Calculated properties

r2SCAN shifted to the HSE06 gap predicts that Ca11InP9 [Iba2] has a refractive index along the a axis at 589 nm of 3.38, a refractive index along the b axis at 589 nm of 3.47 and a refractive index along the c axis at 589 nm of 3.46.
r2SCAN shifted to the HSE06 gap predicts that Ba$_5$Ta$_2$O$_{10}$ [Cmc2$_1$] has a refractive index along the a axis at 589 nm of 1.99, a refractive index along the b axis at 589 nm of 2.01 and a refractive index along the c axis at 589 nm of 2.01.
r2SCAN+rVV10 shifted to the HSE06 gap gives CsRb$_2$PdCl$_5$ [P4/mbm] an ordinary refractive index at 589 nm of 1.73 and a refractive index along the c axis at 589 nm of 1.82.
r2SCAN+rVV10 shifted to the HSE06 gap predicts that FrH$_4$I$_3$ [C2/m] has an index of refraction at 589 nm for light polarized 31° from the c-axis of 1.71, a refractive index along the b axis at 589 nm of 1.78 and a RI at 589 nm (vibration direction 46° from a) of 3.66.
r2SCAN shifted to the HSE06 gap predicts that copper(II) tantalate [C2/m] has a refractive index along the b axis at 589 nm of 1.99, an index of refraction at 589 nm for light polarized 11° from the c-axis of 2.05 and a RI at 589 nm (vibration direction 35° from a) of 2.15.
r2SCAN shifted to the HSE06 gap predicts that Mg$_3$ZrTi$_2$N$_6$ [C2/m] has a n(589 nm, E ⊥ ab) of 2.91, a refractive index along the b axis at 589 nm of 3.37 and a refractive index along the a axis at 589 nm of 3.37.
r2SCAN+rVV10 shifted to the HSE06 gap gives C12H20N6O2 [P-1] an index of refraction at 25° to the b-axis for a wavelength of 589 nm of 1.53, a refractive index at 589 nm approximately along c* of 1.73 and a RI at 589 nm (vibration direction 29° from a) of 1.75.
r2SCAN+U+rVV10 shifted to the HSE06 gap predicts that CsCuMn2Cl8 [P-3] has an ordinary refractive index at 589 nm of 1.60 and a refractive index along the c axis at 589 nm of 1.54.
r2SCAN+U shifted to the HSE06 gap predicts that MgNiTiO(PO4)2 [Pnma] has a refractive index along the a axis at 589 nm of 1.83, a refractive index along the b axis at 589 nm of 1.78 and a refractive index along the c axis at 589 nm of 1.82.
r2SCAN+U+rVV10 shifted to the HSE06 gap predicts that RbNiInCl6 [P312] has an ordinary refractive index at 589 nm of 1.74 and a refractive index along the c axis at 589 nm of 1.71.
r2SCAN+rVV10 shifted to the HSE06 gap predicts that Ba$_3$SbBO$_3$ [P6$_3$/mmc] has an ordinary refractive index at 589 nm of 2.52 and a refractive index along the c axis at 589 nm of 2.59.
r2SCAN shifted to the HSE06 gap predicts that AgBi$_2$ScS$_5$ [Cmc2$_1$] has a refractive index along the a axis at 589 nm of 3.55, a refractive index along the b axis at 589 nm of 3.97 and a refractive index along the c axis at 589 nm of 3.42.
r2SCAN shifted to the HSE06 gap predicts that Na3Sc3TeS8 [R-3m] has an ordinary refractive index at 589 nm of 3.24 and a refractive index along the c axis at 589 nm of 2.57.
r2SCAN+rVV10 shifted to the HSE06 gap gives C$_{14}$H$_{12}$CuN$_6$NiO$_2$ [C2/c] an index of refraction at 589 nm for light polarized 27° from the c-axis of 1.53, a refractive index along the b axis at 589 nm of 1.89 and a RI at 589 nm (vibration direction 47° from a) of 1.90.
r2SCAN+rVV10 shifted to the HSE06 gap gives Cs$_3$NaTe$_2$ [Ibam] a refractive index along the a axis at 589 nm of 2.20, a refractive index along the b axis at 589 nm of 2.15 and a refractive index along the c axis at 589 nm of 2.13.
r2SCAN+rVV10 shifted to the HSE06 gap predicts that K3SiSe3 [C2/m] has an index of refraction at 589 nm for light polarized 50° from the c-axis of 2.07, a RI at 589 nm (vibration direction 24° from a) of 2.16 and a refractive index along the b axis at 589 nm of 2.16.
r2SCAN+rVV10 shifted to the HSE06 gap gives CrSI [Pmmn] a refractive index along the a axis at 589 nm of 3.31, a refractive index along the b axis at 589 nm of 3.42 and a refractive index along the c axis at 589 nm of 2.97.
r2SCAN+rVV10 shifted to the HSE06 gap predicts that C$_8$H$_{36}$N$_4$O$_{16}$P$_4$ [P-1] has an index of refraction at 19° to the b-axis for a wavelength of 589 nm of 1.55, a RI at 589 nm (vibration direction 24° from a) of 1.57 and an index of refraction at 589 nm for light polarized 33° from the c-axis of 1.59.
r2SCAN+rVV10 shifted to the HSE06 gap predicts that C17H11CoN3O4 [Pc] has a RI at 589 nm (vibration direction 4° from a) of 1.71, a refractive index along the b axis at 589 nm of 1.88 and a refractive index at 589 nm approximately along c* of 1.95.
r2SCAN+rVV10 shifted to the HSE06 gap gives olivine-type Mn$_2$SnSe$_4$ a refractive index along the a axis at 589 nm of 3.12, a refractive index along the b axis at 589 nm of 3.09 and a refractive index along the c axis at 589 nm of 3.42.
r2SCAN shifted to the HSE06 gap with spin–orbit coupling gives Rb2K2ZnBi2 [R-3m] an ordinary refractive index at 589 nm of 2.73 and a refractive index along the c axis at 589 nm of 3.64.
r2SCAN+U shifted to the HSE06 gap gives Ra2MnPaO6 [I4/mmm] an ordinary refractive index at 589 nm of 2.18 and a refractive index along the c axis at 589 nm of 2.06.
r2SCAN shifted to the HSE06 gap gives K$_2$PdS$_8$O$_{26}$ [P-1] a RI at 589 nm (vibration direction 47° from a) of 1.57, an index of refraction at 17° to the b-axis for a wavelength of 589 nm of 1.63 and an index of refraction at 589 nm for light polarized 43° from the c-axis of 1.65.
r2SCAN+rVV10 shifted to the HSE06 gap predicts that Ca$_2$TeAt$_2$ [P-3m1] has an ordinary refractive index at 589 nm of 2.35 and a refractive index along the c axis at 589 nm of 2.33.